Formula, Symmetry, Case, Method, Density of states within about 0.2 eV of the Fermi level [states/eV per atom]
Ni3Si4(001) surface, "C2/m, No. 12", film thickness 4.5 Å, HISS, 0.367
V8Ru(101) surface, "I4/mmm, No. 139", film thickness 8.4 Å, GGA-PBEsol, 1.234